Computed values

According to harmonic transition-state theory on optB88-vdW//rev-vdW-DF2, the reaction MoO2Br2* → MoOBr2* + O* on Mo(110) precovered with 8.0 O per nm² (1.12 nm² cell) (remark: the same calculation in rev-vdW-DF2 missed its lab check on clean surfaces' barriers; the layer rearranges into a higher form than its reference, and a lower one may exist; it may split as it lands; the barrier may be far too high, as the path may not begin at the reactant's lowest pose; the saddle has no imaginary mode on a rigid slab) has a 200 °C forward rate constant, log10(k/s⁻¹) of 7.7, a 300 °C forward rate constant, log10(k/s⁻¹) of 8.6 and a 400 °C forward rate constant, log10(k/s⁻¹) of 9.2.

According to harmonic transition-state theory on RPBE//rev-vdW-DF2, O<sub>2</sub>* → 2 O* on Cp-precovered Ru(0001) (1.9 Cp/nm²) (simulation cell of 1.59 nm² in the surface plane) (remark: an adsorbed state may be short-lived; the saddle is mainly another motion than the bond's breaking) has a 200 °C forward rate constant, log10(k/s⁻¹) of 10.6, a 300 °C forward rate constant, log10(k/s⁻¹) of 10.9 and a 400 °C forward rate constant, log10(k/s⁻¹) of 11.2.

According to harmonic transition-state theory on rev-vdW-DF2, the reaction TiH(NH2)Cl* → TiHCl* + NH2* on N/Ti-terminated TiN(100) (remark: this method missed its lab check on barriers) has a 200 °C forward rate constant, log10(k/s⁻¹) of -4.0, a 300 °C forward rate constant, log10(k/s⁻¹) of -1.1, a 400 °C forward rate constant, log10(k/s⁻¹) of 0.9 and a log10 of the backward rate constant in site⁻¹ s⁻¹ at 300 °C and unit coverages of 10.9.

At the harmonic transition-state theory on rev-vdW-DF2 level, the Ti(CH<sub>2</sub>)* → Ti* + CH<sub>2</sub>* step on aluminum-terminated Al<sub>3</sub>Ti(110) (remark: this method missed its lab check on barriers; the program warned about an electronic state) shows a 200 °C forward rate constant, log10(k/s⁻¹) of 5.2, a 300 °C forward rate constant, log10(k/s⁻¹) of 6.6, a 400 °C forward rate constant, log10(k/s⁻¹) of 7.5 and a log10 of the backward rate constant in site⁻¹ s⁻¹ at 300 °C and unit coverages of 11.4.

At the harmonic transition-state theory on r²SCAN+rVV10//rev-vdW-DF2 level, the reaction Ta((CH3)3CN)(N(CH3)2)2N* → Ta((CH3)3CN)(N(CH3)2)N* + N(CH3)2* on N-terminated ε-TaN(10-11) (remark: the same calculation in rev-vdW-DF2 missed its lab check on barriers) shows a 200 °C forward rate constant, log10(k/s⁻¹) of 7.6, a 300 °C forward rate constant, log10(k/s⁻¹) of 8.2, a 400 °C forward rate constant, log10(k/s⁻¹) of 8.6 and a log10 of the backward rate constant in site⁻¹ s⁻¹ at 300 °C and unit coverages of -0.5.

According to harmonic transition-state theory on r²SCAN+rVV10//rev-vdW-DF2, CNC(CH₃)NC* dissociation to CNC(CH₂)NC* + H* at the (111) surface of rhodium (remark: the same calculation in rev-vdW-DF2 missed its lab check on barriers; the slab's lower magnetic state isn't used) has a 200 °C forward rate constant, log10(k/s⁻¹) of -2.4, a 300 °C forward rate constant, log10(k/s⁻¹) of 0.1, a 400 °C forward rate constant, log10(k/s⁻¹) of 1.9 and a log10 of the backward rate constant in site⁻¹ s⁻¹ at 300 °C and unit coverages of 6.0.

At the harmonic transition-state theory on optB88-vdW//rev-vdW-DF2 level, the SiClF<sub>3</sub>* → SiClF<sub>2</sub>* + F* step on the Ni-terminated δ-Ni<sub>2</sub>Si(100) slab (axes b < a < c) (remark: the same calculation in rev-vdW-DF2 missed its lab check on barriers; DFT didn't follow the whole path) shows a 200 °C forward rate constant, log10(k/s⁻¹) of 3.9, a 300 °C forward rate constant, log10(k/s⁻¹) of 5.3, a 400 °C forward rate constant, log10(k/s⁻¹) of 6.3, a log10 of the backward rate constant in site⁻¹ s⁻¹ at 300 °C and unit coverages of 1.7 and a base-10 logarithm of the reactive sticking coefficient at 300 °C of -6.2.

At the harmonic transition-state theory on optB88-vdW//rev-vdW-DF2 level, W(OH)* + H* -> W* + H<sub>2</sub>O* on tungsten(110) (remark: the same calculation in rev-vdW-DF2 missed its lab check on barriers; the saddle is only one stage's, and another may be higher; DFT didn't follow the whole path) shows a log10 of the forward rate constant in s⁻¹ at 200 °C, per site at unit coverages of -7.5, a log10 of the forward rate constant in s⁻¹ at 300 °C, per site at unit coverages of -3.7, a log10 of the forward rate constant in s⁻¹ at 400 °C, per site at unit coverages of -1.1 and a log10 of the backward rate constant in site⁻¹ s⁻¹ at 300 °C and unit coverages of 10.0.

According to harmonic transition-state theory on RPBE//rev-vdW-DF2, the elementary step Al(N(CH<sub>3</sub>)<sub>2</sub>)(Cp)* → Al(Cp)* + N(CH<sub>3</sub>)<sub>2</sub>* on the Al/Ir termination of IrAl(110) (remark: the barrier may be far too high, as the path may not begin at the reactant's lowest pose) has a 200 °C forward rate constant, log10(k/s⁻¹) of 3.0, a 300 °C forward rate constant, log10(k/s⁻¹) of 4.9, a 400 °C forward rate constant, log10(k/s⁻¹) of 6.2 and a log10 of the backward rate constant in site⁻¹ s⁻¹ at 300 °C and unit coverages of 5.8.

According to harmonic transition-state theory on RPBE//rev-vdW-DF2, the H-transfer step from adsorbed CHOH to the Ni(111) surface, CHOH* → COH* + H* has a 200 °C forward rate constant, log10(k/s⁻¹) of 12.5, a 300 °C forward rate constant, log10(k/s⁻¹) of 12.6, a 400 °C forward rate constant, log10(k/s⁻¹) of 12.7 and a log10 of the backward rate constant in site⁻¹ s⁻¹ at 300 °C and unit coverages of 5.6.

At the harmonic transition-state theory on rev-vdW-DF2 level, the reaction Al(N(CH3)2)(acac)* → Al(acac)* + N(CH3)2* on Al/Rh-terminated RhAl(110) (acac: acetylacetonate) (remark: this method missed its lab check on barriers) shows a 200 °C forward rate constant, log10(k/s⁻¹) of 2.7, a 300 °C forward rate constant, log10(k/s⁻¹) of 4.6, a 400 °C forward rate constant, log10(k/s⁻¹) of 6.0 and a log10 of the backward rate constant in site⁻¹ s⁻¹ at 300 °C and unit coverages of 8.7.

According to harmonic transition-state theory on RPBE//rev-vdW-DF2, the reaction CH3CHNCH3* → CH3CNCH3* + H* on Al/Sc-terminated Al3Sc(111) has a 200 °C forward rate constant, log10(k/s⁻¹) of 8.6, a 300 °C forward rate constant, log10(k/s⁻¹) of 9.4, a 400 °C forward rate constant, log10(k/s⁻¹) of 9.9, a log10 of the backward rate constant in site⁻¹ s⁻¹ at 300 °C and unit coverages of 7.9 and a base-10 logarithm of the reactive sticking coefficient at 300 °C of -3.9.

At the harmonic transition-state theory on RPBE//rev-vdW-DF2 level, the reaction CoCp(CO)2* → CoCp(CO)* + CO* on Co(0001) shows a 200 °C forward rate constant, log10(k/s⁻¹) of 11.9, a 300 °C forward rate constant, log10(k/s⁻¹) of 12.1, a 400 °C forward rate constant, log10(k/s⁻¹) of 12.2, a log10 of the backward rate constant in site⁻¹ s⁻¹ at 300 °C and unit coverages of 5.8 and a base-10 logarithm of the reactive sticking coefficient at 300 °C of -2.9.

According to harmonic transition-state theory on RPBE//rev-vdW-DF2, the reaction SiH3Cl* → SiH2Cl* + H* on Si/Ti-terminated C54-TiSi2(131) (axes a < b < c) (remark: it probably has a faster way to split) has a 200 °C forward rate constant, log10(k/s⁻¹) of 13.0, a 300 °C forward rate constant, log10(k/s⁻¹) of 13.1, a 400 °C forward rate constant, log10(k/s⁻¹) of 13.1, a log10 of the backward rate constant in site⁻¹ s⁻¹ at 300 °C and unit coverages of 9.9 and a base-10 logarithm of the reactive sticking coefficient at 300 °C of 0.0.

At the harmonic transition-state theory on optB88-vdW//rev-vdW-DF2 level, the decomposition of chemisorbed or physisorbed SiClI to surface-bound SiCl and I on Ni/Si-terminated NiSi(111) (remark: the same calculation in rev-vdW-DF2 missed its lab check on barriers; the surface itself rearranges; a bond is so stretched that an adsorbate may be little more than its pieces; the saddle has no imaginary mode on a rigid slab; the barrier may be too low, as DFT didn't follow the whole path) shows a 200 °C forward rate constant, log10(k/s⁻¹) of 11.7, a 300 °C forward rate constant, log10(k/s⁻¹) of 11.8 and a 400 °C forward rate constant, log10(k/s⁻¹) of 11.8.

At the harmonic transition-state theory on RPBE//rev-vdW-DF2 level, Si<sub>3</sub>H<sub>8</sub>* → SiH<sub>3</sub>SiH<sub>2</sub>* + SiH<sub>3</sub>* on Si-terminated tetragonal MoSi<sub>2</sub>(112) (remark: the reactant is unbound in this method, so this means little) shows a 200 °C forward rate constant, log10(k/s⁻¹) of 4.2, a 300 °C forward rate constant, log10(k/s⁻¹) of 5.5 and a 400 °C forward rate constant, log10(k/s⁻¹) of 6.5.

At the harmonic transition-state theory on optB88-vdW//rev-vdW-DF2 level, the dissociation step AlH(N(CH<sub>3</sub>)<sub>3</sub>)(ad) → AlH(ad) + N(CH<sub>3</sub>)<sub>3</sub>(ad) on the Al-terminated Al<sub>3</sub>Ta(110) slab (remark: the same calculation in rev-vdW-DF2 missed its lab check on barriers) shows a 200 °C forward rate constant, log10(k/s⁻¹) of 6.7, a 300 °C forward rate constant, log10(k/s⁻¹) of 7.9, a 400 °C forward rate constant, log10(k/s⁻¹) of 8.7 and a log10 of the backward rate constant in site⁻¹ s⁻¹ at 300 °C and unit coverages of 8.2.

According to harmonic transition-state theory on rev-vdW-DF2, the reaction Ru(CH3NC(CH3)NCH2)(Me-amd)* → Ru(Me-amd)* + CH3NC(CH3)NCH2* on Ru/Si-terminated CsCl-type RuSi(110) (Me-amd: N,N'-dimethylacetamidinate) (remark: this method missed its lab check on barriers; no saddle, and the path may rise further) has a 200 °C forward rate constant, log10(k/s⁻¹) of 2.4, a 300 °C forward rate constant, log10(k/s⁻¹) of 4.2, a 400 °C forward rate constant, log10(k/s⁻¹) of 5.4 and a log10 of the backward rate constant in site⁻¹ s⁻¹ at 300 °C and unit coverages of 7.0.

According to harmonic transition-state theory on optB88-vdW//rev-vdW-DF2, the dissociation of adsorbed CH<sub>3</sub>OH into adsorbed CH<sub>3</sub>O and H on Mo/N-terminated β-Mo<sub>2</sub>N(001) (remark: the same calculation in rev-vdW-DF2 missed its lab check on barriers) has a 200 °C forward rate constant, log10(k/s⁻¹) of 8.7, a 300 °C forward rate constant, log10(k/s⁻¹) of 9.4, a 400 °C forward rate constant, log10(k/s⁻¹) of 9.8, a log10 of the backward rate constant in site⁻¹ s⁻¹ at 300 °C and unit coverages of 1.9 and a base-10 logarithm of the reactive sticking coefficient at 300 °C of 0.0.

At the harmonic transition-state theory on r²SCAN+rVV10//rev-vdW-DF2 level, NiI_ad → Ni_ad + I_ad on NiAl (110) (Al/Ni termination) (remark: the same calculation in rev-vdW-DF2 missed its lab check on barriers) shows a 200 °C forward rate constant, log10(k/s⁻¹) of 7.4, a 300 °C forward rate constant, log10(k/s⁻¹) of 8.3, a 400 °C forward rate constant, log10(k/s⁻¹) of 8.9 and a log10 of the backward rate constant in site⁻¹ s⁻¹ at 300 °C and unit coverages of 9.6.

According to harmonic transition-state theory on r²SCAN+rVV10//rev-vdW-DF2, the reaction Co(CH3C(CH2)CH3)Cl* → CoCl* + CH3C(CH2)CH3* on Al/Co-terminated CoAl(110) (remark: the same calculation in rev-vdW-DF2 missed its lab check on barriers; the energy of spin polarization is rev-vdW-DF2's; the saddle has no imaginary mode on a rigid slab; the program warned about an electronic state; may be too high, as its change with spin is borrowed; the slab's lower magnetic state isn't used) has a 200 °C forward rate constant, log10(k/s⁻¹) of 3.6, a 300 °C forward rate constant, log10(k/s⁻¹) of 5.1 and a 400 °C forward rate constant, log10(k/s⁻¹) of 6.1.

At the harmonic transition-state theory on optB88-vdW//rev-vdW-DF2 level, the reaction Ir(CH2CHCHCH2)(Cp)* + H* → Ir(CH2CHCHCH2)* + CpH* on Ir(211) (remark: the same calculation in rev-vdW-DF2 missed its lab check on barriers; the barrier may be far too high, as the path may not begin at the reactant's lowest pose; DFT didn't follow the whole path) shows a log10 of the forward rate constant in s⁻¹ at 200 °C, per site at unit coverages of -11.3, a log10 of the forward rate constant in s⁻¹ at 300 °C, per site at unit coverages of -7.0, a log10 of the forward rate constant in s⁻¹ at 400 °C, per site at unit coverages of -4.0 and a log10 of the backward rate constant in site⁻¹ s⁻¹ at 300 °C and unit coverages of -20.4.

At the harmonic transition-state theory on optB88-vdW//rev-vdW-DF2 level, the decomposition of chemisorbed or physisorbed CH<sub>3</sub>NC(CH<sub>3</sub>)NCH<sub>2</sub> to surface-bound CH<sub>3</sub>NC(CH<sub>3</sub>)NCH and H on Co/Si-terminated CoSi(100) (remark: the same calculation in rev-vdW-DF2 missed its lab check on barriers) shows a 200 °C forward rate constant, log10(k/s⁻¹) of 4.3, a 300 °C forward rate constant, log10(k/s⁻¹) of 5.9, a 400 °C forward rate constant, log10(k/s⁻¹) of 7.0, a log10 of the backward rate constant in site⁻¹ s⁻¹ at 300 °C and unit coverages of 9.2 and a base-10 logarithm of the reactive sticking coefficient at 300 °C of 0.0.

According to harmonic transition-state theory on optB88-vdW//rev-vdW-DF2, SiH<sub>3</sub>CH<sub>2</sub>CHCH<sub>2</sub>* → CH<sub>2</sub>CHCH<sub>2</sub>* + SiH<sub>3</sub>* on Si-terminated RhSi(011) (MnP-type, b < a < c) (remark: the same calculation in rev-vdW-DF2 missed its lab check on barriers; it probably has a faster way to split) has a 200 °C forward rate constant, log10(k/s⁻¹) of -4.3, a 300 °C forward rate constant, log10(k/s⁻¹) of -1.2, a 400 °C forward rate constant, log10(k/s⁻¹) of 1.1, a log10 of the backward rate constant in site⁻¹ s⁻¹ at 300 °C and unit coverages of -8.6 and a base-10 logarithm of the reactive sticking coefficient at 300 °C of -10.3.